DFT (r2SCAN) predicts that Li3Ag4Zn2 in P-3m1 has an imaginary dielectric function ε2 (interband only) at 3 eV of 1.1 and an imaginary dielectric function ε2 (interband only) at 5 eV of 4.1.

DFT (r2SCAN) gives Sc4FeSb in C2/c, #15 a g(EF) of 0.56 per eV per atom.